crystal	system	functional	remark	passivation reaction energy (negative if exothermic) exchanging atoms with rhombohedral Sb and Si (Fermi level at mid-gap of Si) [eV]
Si dangling bond (backed by two O and one Si) with Sb in place of the Si near the interface of SiO2 on Si(001) (model 2)	0.9 angstroms inside the SiO2 (amorphous) from interface 1	DFT (r2SCAN)	one site in one model; the defect moves or rebonds away from this site; not checked against measurements	2.15
Sb-substituted Si dangling-bond site (two Si and one O back-bonds) near the Al2O3/Si(001) interface	0.6 Å deep in Si, interface 2, bottom Si(001)/Al2O3 interface	hybrid DFT (HSE06)	one site in one model; not checked against measurements	-0.58